DFT results

r2SCAN predicts that Cu₂GeSTe₂ (Cc) has a magnetic moment of 0.0 μB/atom. r2SCAN predicts that Lu₃₁O₆₄Sb (Cm) has a magnetic moment of 0.0 μB/atom. HSEsol predicts that beta-germanium monotelluride has a magnetic moment of 0.0 μB/atom. HSE06 gives Al₇InN₈ (Cm) a magnetic moment of 0.0 μB/atom. r2SCAN gives KN₃Si₂ (Cmc2₁) a magnetic moment of 0.0 μB/atom. r2SCAN gives MoPd₃Pt₃ (P6₃/m) a magnetic moment of 0.0 μB/atom. r2SCAN gives Zr5InPb3 (P63/mcm) a magnetic moment of 0.0 μB/atom. r2SCAN predicts that Zr2Zn (I4/mmm) has a magnetic moment of 0.0 μB/atom. r2SCAN predicts that B₄CY₂ (Immm) has a magnetic moment of 0.0 μB/atom. r2SCAN predicts that AgC₃Ti₄ (P6₃/mmc) (remark: the magnetic order is undecided) has a magnetic moment of 0.0 μB/atom. r2SCAN gives CuF₉Mn₂ (P3̄m1) a magnetic moment of 0.5 μB/atom. HSE06 predicts that In2SnTe (I-42d) has a magnetic moment of 0.0 μB/atom. r2SCAN gives antifluorite lithium selenide a magnetic moment of 0.0 μB/atom. HSE06 predicts that In₂O₁₆P₄Sr₃ (P2₁/c) has a magnetic moment of 0.0 μB/atom. HSE06+D3 predicts that CuInGeS4 (I-4) has a magnetic moment of 0.0 μB/atom. r2SCAN predicts that AlY₃ (Pm3̄m) has a magnetic moment of 0.4 μB/atom.